DFT results

| Compound | Symmetry | System | Method | Remark | Result |
|---|---|---|---|---|---|
| Ti2FeS2Se2 | C2/m | (001) face, slab thickness = 15.7 Å | DFT (PBEsol) | doubtful | mean distance to the nearest neighbour 2.344 Å; distance between the film's outermost nuclei 15.23 Å; shortest distance between two atoms 2.279 Å |
| AlInN2 | P3m1 | (11-20) face, slab thickness = 8.3 Å | HSE06@PBE | - | electron affinity 4.19 eV |